Crystal	Space group	System	Theory	Remark	Result
PbHg₄S₅	P3m1	-	PET-OMAD-S (machine-learned potential)	-	formation energy -0.21 eV atom⁻¹
ordered Al₂SSe₁.₅Te₀.₅	Pm	-	rev-vdW-DF2	-	calculated density 3.934 g/cm^3; mean nearest-neighbor separation 2.393 Å; lattice constant a 6.490 Å; lattice constant b 3.674 Å; unit-cell edge length c 9.503 Å; β angle of the conventional unit cell 92.18 deg
In₂GaSe₂S	P3m1	-	HSE06+D3(BJ)	-	calculated band-gap energy 1.37 eV
GdCu2Al3	P6/mmm	-	r²SCAN+SOC	-	electronic density of states near the Fermi level (within about 0.2 eV) 0.244 states/eV per atom; largest on-site spin moment 6.820 μB; largest single-atom μ_orb (magnitude) 0.007 μB
Ni₃Fe	Pmmn	under biaxial strain of -3% in the (001) plane	PBEsol+DMFT	-	largest local d moment surviving at long times in the paramagnet 2.326 μB; largest instantaneous d-shell moment m_inst 2.626 μB
C2CdN2Se2	P21/c	-	r²SCAN+D3(BJ)-ATM	-	formation energy 0.19 eV atom⁻¹
Mn2AlPt	P4/mmm	-	OFR2	not the ground state	electronic density of states near the Fermi level (within about 0.2 eV) 0.551 states/eV per atom; mean carrier speed at the Fermi energy 3.153 10⁵ m/s; spin polarization P close to the Fermi level -54.62 %; largest on-site spin moment 3.443 μB
Hf4TiMo	Amm2	at 4 GPa	DFT-LDA	-	electronic density of states near the Fermi level (within about 0.2 eV) 1.251 states/eV per atom
TiMoTaO₆	P-31c	uniaxial [11-20] strain of +3%, laterally clamped	PBEsol+DMFT	-	largest local d moment surviving at long times in the paramagnet 2.787 μB; largest instantaneous d-shell moment m_inst 2.957 μB
WRu₃CoSi₅	P4mm	under biaxial strain of -1.2% in the (001) plane	r²SCAN+rVV10	-	electronic density of states near the Fermi level (within about 0.2 eV) 0.444 states/eV per atom; E_strained − E_unstrained 4.921 meV per atom; half-trace of the in-plane stress tensor (compression negative) -5.690 GPa
Cu₂CdGeTe₄	I-4	-	MACE-MPA-0+D3(BJ) (machine-learned potential)	-	G_Hill 13.83 GPa; aggregate Young's modulus Y (VRH) 37.86 GPa; elastic stiffness c11 58.31 GPa; elastic stiffness c12 41.76 GPa; elastic stiffness c13 43.12 GPa; elastic stiffness c33 59.60 GPa
IrPd	I41/amd	-	HSE06 hybrid DFT	-	average volume per atom 14.2 Å³/atom